Calculated properties

a-InGaZnO$_{4}$ (low density, 5.53 g/cc), In atom (bonded to 5 O at 2.09 to 2.43 Å), defect-free, quenched sample 1 by HSE06 on r2SCAN geometries (remark: such values missed their lab check, which had only other elements; a learned potential made the glass) → ¹¹⁵In quadrupolar coupling constant C_Q -198 MHz